* Mg5ZnO6 (R32, no. 155), (0001) in-plane biaxial strain of -1%: PET-OMat-S (machine-learned potential) strain energy per atom 1.771 meV atom⁻¹, mean biaxial stress (tension positive) -2.529 GPa
* ordered HgSe0.5Te0.5 (R3m, no. 160), (11-20) in-plane biaxial strain of +4.5%: PET-OMat-S (machine-learned potential) strain energy per atom 25.64 meV atom⁻¹, mean biaxial stress (tension positive) 2.512 GPa
* chalcopyrite copper gallium sulfide, ε = -3% along [110], all other strain components zero: PBEsol strain energy per atom 7.905 meV atom⁻¹, tension-positive uniaxial stress -4.699 GPa
* AcAgOSe (P4/nmm, no. 129), (110) in-plane biaxial strain of +1%: r²SCAN+D3(BJ) strain energy per atom 1.583 meV atom⁻¹, mean biaxial stress (tension positive) 1.190 GPa
* NbAs (I41md), +2% biaxial strain in the (110) plane, other dimensions held: vdW-DF3-opt2 strain energy per atom 16.58 meV atom⁻¹, mean biaxial stress (tension positive) 7.587 GPa
* Cu2SiS3 (Imm2, no. 44), (010) in-plane biaxial strain of -1.5%: PBEsol strain energy per atom 4.063 meV atom⁻¹, mean biaxial stress (tension positive) -2.571 GPa
* SnO2 (Pbca), +1% biaxial strain in the (001) plane: r2SCAN strain energy per atom 2.360 meV atom⁻¹, mean biaxial stress (tension positive) 3.067 GPa
* K2NaInI4 (P2/m), +0.75% uniaxial strain along [010]: PBEsol strain energy per atom 0.082 meV atom⁻¹, tension-positive uniaxial stress 0.088 GPa
* SrH2PbO2BrCl (Cm, no. 8), uniaxially strained by +1% along [100]: PBEsol strain energy per atom 0.188 meV atom⁻¹, tension-positive uniaxial stress 0.334 GPa
* Mg2ZnO3 (Immm, no. 71), uniaxially strained by -0.8% along [001]: rigid-ion Morse (force field) strain energy per atom 0.509 meV atom⁻¹, tension-positive uniaxial stress -2.189 GPa
* 3R-copper indium oxide, under +3.6% shear between [0001] and [1-100]: r²SCAN+D4+SOC strain energy per atom 0.984 meV atom⁻¹, shear stress τ 0.646 GPa
* vacancy-ordered double perovskite rubidium hexachlorostannate (Fm-3m, no. 225), uniaxially strained by +2% along [001]: r2SCAN strain energy per atom 0.542 meV atom⁻¹, tension-positive uniaxial stress 0.302 GPa
* BaIn2TeSe3 (C2, no. 5), (100) in-plane biaxial strain of -2%: r2SCAN strain energy per atom 4.058 meV atom⁻¹, mean biaxial stress (tension positive) -1.004 GPa
* NbAu4 (I4/m, no. 87), ε = -2.4% along [001], all other strain components zero: PET-OMat-S (machine-learned potential) strain energy per atom 6.053 meV atom⁻¹, tension-positive uniaxial stress -4.648 GPa
* Be3HgTe4 (P-43m, no. 215), (110) in-plane biaxial strain of +1.5%: LDA strain energy per atom 3.871 meV atom⁻¹, mean biaxial stress (tension positive) 1.687 GPa
* CsZn4P3 (P4/mmm), +2.4% uniaxial strain along [001]: WC strain energy per atom 1.689 meV atom⁻¹, tension-positive uniaxial stress 1.193 GPa
* HfSn2O6 (P-31m, no. 162), ε = +2.4% along [0001], all other strain components zero: N12 strain energy per atom 4.671 meV atom⁻¹, tension-positive uniaxial stress 5.696 GPa
* ordered Si0.5Sn0.5 (Imm2, no. 44), uniaxially strained by -1.5% along [001]: SCAN+rVV10 strain energy per atom 1.421 meV atom⁻¹, tension-positive uniaxial stress -1.079 GPa
* Sn2GeSi (Fmm2), -1% biaxial strain in the (100) plane: GFN1-xTB (tight binding) (remark: doubtful: it relaxed to a cell whose proportions differ from the given one's by over 8%) strain energy per atom 0.595 meV atom⁻¹, mean biaxial stress (tension positive) -0.330 GPa
* Ba2Ag2S2Se (C2/m, no. 12), (001) biaxial strain, ε∥ = +3%, ε⊥ = 0: SevenNet-l3i5 (machine-learned potential) strain energy per atom 14.87 meV atom⁻¹, mean biaxial stress (tension positive) 2.533 GPa
* L12 titanium trialuminide, uniaxially strained by +1% along [110]: PET-OMAD-S (machine-learned potential) strain energy per atom 0.774 meV atom⁻¹, tension-positive uniaxial stress 1.538 GPa
* Ag2InBS4 (I-4, no. 82), (001) in-plane biaxial strain of +3%: r²SCAN+D3(BJ) strain energy per atom 6.744 meV atom⁻¹, mean biaxial stress (tension positive) 1.769 GPa
* Au3CuAg2 (C2/m, no. 12), uniaxially strained by +1.5% along [010]: PET-MAD-S 1.6 (machine-learned potential) strain energy per atom 0.436 meV atom⁻¹, tension-positive uniaxial stress 0.597 GPa
* bismuth dioxide (BiO2) (C2/c, no. 15), uniaxially strained by +2% along [001]: TM strain energy per atom 1.765 meV atom⁻¹, tension-positive uniaxial stress 2.296 GPa